Computed values

* Ba2LaTaO6 (R-3), Mg substituting for Ba, 1 in 6: r²SCAN theoretical width of the largest electronic gap close to EF 4.081 eV, theoretical ε(lowest unoccupied) − ε(highest occupied) 4.081 eV
* Hf4In2BN (P-3m1), Al substituting for B, 1 in 4: HSEsol density of states N(E) averaged over approximately EF ± 0.4 eV 0.341 states/eV per atom